Computed values

Calculations on the dissociation step *Hf(NH)I → *HfI + *NH on the (100) facet of HfN terminated by both Hf and N with RPBE//rev-vdW-DF2 (remark: this method puts whole depositions too far uphill) yield a reaction energy with each species adsorbed separately of 2.12 eV.

With RPBE//rev-vdW-DF2, we obtain for CH₃CH(CH)N* → CH₃C(CH)N* + H* on Co/Si-terminated CoSi₂(110) (remark: not checked against measurements) a reaction energy with each species adsorbed separately of -0.01 eV.

With rev-vdW-DF2, we obtain for Cl loss from Al(CH₃)₂Cl* to give Al(CH₃)₂* and Cl* on the Al-terminated (110) facet of Al₃Ta already carrying 8.6 C adatoms per nm² (1.4 nm² surface supercell) (remark: this method puts whole depositions too far uphill; the surface itself rearranges; an adsorbed state may be short-lived; it may split as it lands; the layer rearranges into a higher form than its reference, and a lower one may exist; the layer rearranges into a lower form than its reference; the layer has a lower arrangement that the search missed; may include a further rebuilding of the surface) a reaction energy with each species adsorbed separately of -0.66 eV.

Calculations on the reaction O-Co(C5H5)* + N2H4 → O-Co(NHNH2)* + CpH (co-reactant's ligand exchange; following O-H* + CoCp2 → O-Co(C5H5)* + CpH; the grafted Co is bonded to one O and one OH of the surface) on α-cristobalite SiO₂(101) with single silanols (one OH per surface Si) at 4.9 per nm² (surface cell area 1.63 nm²) with ωB97M-V//r2SCAN+rVV10 (remark: not checked against measurements; its electronic state is in doubt; other bonds change too; the reference surface isn't in its lowest form) yield a reaction energy from separated reactants to separated products of 0.07 eV and a desorption energy of the volatile product of -0.16 eV.

With rev-vdW-DF2//r2SCAN+rVV10, we obtain for the reaction SiH2Cl* → SiH2* + Cl* (decomposition of an adsorbed fragment; the group's Cl moves to a surface Si atom that is three or more bonds from its site, and its Si atom bonds to a surface Si atom that is two bonds from its site) at the two atoms of one dimer (Si-SiH2Cl and Si-Cl) on otherwise adsorbate-free Si(001)-2×1 at +3.0% in-plane strain (surface cell area 2.51 nm²) (remark: not checked against measurements; a bare dimer is flat rather than buckled in some state; its electronic state is in doubt; on this stretched face a flat dimer may be lower; the path was followed in a higher electronic state; the reference surface relaxed to a lower form) a reaction energy of -0.20 eV.

Calculations on the reaction Si-C + CH3OH → Si-OCH3 + H-C of one molecule with one Si-C bond in amorphous SiOCN (hydrogen content 11 at.%, cell composition Si₄₀O₄₀N₁₈C₁₀H₁₄) (mean value for 3 representative bonds) with r2SCAN on r2SCAN+rVV10 geometries (remark: the same calculation in r2SCAN+rVV10 missed its lab check on reaction energies; the glass is a bond-switching model) yield an energy of reaction from the separated gas molecule and glass, negative when energetically favored of 1.16 eV.

With r2SCAN+rVV10//rev-vdW-DF2, we obtain for the reaction WO(C2H5)Cl3* + H* → WOCl3* + C2H6* on W(110) (remark: this method puts whole depositions too far uphill) a reaction energy with each species adsorbed separately of 0.04 eV.

Calculations on the reaction AlH(MeCp)* → Al(MeCp)* + H* on Al-terminated D023-ZrAl3(110) with r2SCAN+rVV10//rev-vdW-DF2 (remark: this method puts whole depositions too far uphill) yield a reaction energy with each species adsorbed separately of -0.01 eV.

With PBE0-D3(BJ) on r2SCAN+rVV10 geometries, we obtain for the reaction Nb-O + HCl → Nb-Cl + H-O of one molecule with one Nb-O bond in Nb₂O₅ in the amorphous state (breaking one 1.79 Å bond, chosen for its low saddle-point energy, between an attacked Nb with 6 O ligands and a leaving O linking 2 Nb at an angle of 144°) (remark: the same calculation in r2SCAN+rVV10 missed its lab check on reaction energies; a learned potential made the glass; other bonds change too; the search is unsure in glasses with a metal; the molecule falls apart with no barrier; the attacked bond doesn't fully break) an energy of reaction from the separated gas molecule and glass, negative when energetically favored of -0.63 eV.

Calculations on the reaction AlH(iPr-amd)* → Al(iPr-amd)* + H* on Al-terminated NiAl(100) (iPr-amd: N,N'-diisopropylacetamidinate) with r2SCAN+rVV10//rev-vdW-DF2 (remark: this method puts whole depositions too far uphill) yield a reaction energy with each species adsorbed separately of 0.04 eV.

With RPBE//r2SCAN+rVV10, we obtain for the reaction NH2* + H2S → SH* + NH3 (surface group's replacement) on amorphous Si2N2O with 1.7 NH2, 3.4 OH and 3.4 NH per nm² (1.18 nm² cell) (remark: not checked against measurements; its edge-sharing tetrahedra may be unusually reactive; one patch of a glass that a learned potential made) a reaction energy from separated reactants to separated products of 0.02 eV.

With rev-vdW-DF2 on r2SCAN+rVV10 geometries, we obtain for the reaction Si-Si + H2S → Si-SH + H-Si of one molecule with one Si-Si bond in hydrogenated amorphous silicon carbide (SiC:H) with 42% H (modelled as Si40C44H60) (at one 2.39 Å bond picked as typical, with the attacked Si bonded to 1 H, 2 C and 1 Si, and the leaving Si to 2 C and 2 Si at angles of 95°, 115° and 130° to the bond) (remark: the same calculation in r2SCAN+rVV10 missed its lab check on reaction energies; the glass is a bond-switching model) an energy of reaction from the separated gas molecule and glass, negative when energetically favored of 1.31 eV.